{"compound": "Cs5RbPtTe2 (cesium rubidium platinum telluride)", "space_group": "#38", "system": "(111) facet", "method": "r²SCAN+rVV10", "surface formation energy [J/m^2]": 0.3}
{"compound": "Co2Ge", "space_group": "Pnma", "method": "r²SCAN", "maximum local moment m_max [Bohr magnetons]": 1.20, "magnetic polarization J [T]": 0.58, "magnitude of the spin polarisation P at the Fermi energy [%]": 45, "min(E_non-FM) − E_FM [meV per magnetic atom]": 5}
{"compound": "Na4Ag2VCl8 (sodium silver vanadium chloride)", "space_group": "#139", "system": "neutral Ag-site vacancy (v_Ag)", "method": "r²SCAN+rVV10", "change in total cell magnetization due to one vacancy [Bohr magnetons]": 0.22}
{"compound": "Ti9N7 (titanium nitride)", "space_group": "#12", "system": "(203) facet", "method": "r²SCAN", "electron work function [eV]": 3.0}